Calculated properties

Calculations on InPbPSe (#156) with r2SCAN with spin-orbit coupling yield a fraction of the CBM spin texture along a single axis (r2SCAN) of 50 %, a conduction-band-edge spin splitting calculated with r²SCAN of 11 meV, a valence-band-edge spin splitting calculated with r²SCAN of 56 meV, a CBM Rashba splitting parameter calculated with r²SCAN of 0.46 eV Å and a valence-band-edge valley splitting calculated with r²SCAN of 0.000 meV.